Calculated properties

Fr2KI3 in No. 164 / SG4 / enthalpy of formation -1.52 eV/atom
V4AlSe8 in No. 216 / GGA-PBEsol / enthalpy of formation -0.79 eV/atom
Pd2Ag7 in No. 162 / PET-OMat-S (machine-learned potential) / enthalpy of formation -0.05 eV/atom
C16N8H48BrCl3 in No. 1 / LDA (remark: doubtful: it includes the strain energy of another functional's geometry) / enthalpy of formation -0.47 eV/atom
Hf2CuAuZn8 in Immm / GGA-PBEsol / enthalpy of formation -0.19 eV/atom
ordered FeCo2Si0.25Ge0.75 in No. 221 / MS2 (remark: doubtful: it includes the strain energy of another functional's geometry) / enthalpy of formation -0.35 eV/atom
CaCuZnAl in R3m / GGA-PBEsol / enthalpy of formation -0.24 eV/atom
CrNi2 in No. 139 / BLYP (remark: doubtful: it includes the strain energy of another functional's geometry) / enthalpy of formation 0.06 eV/atom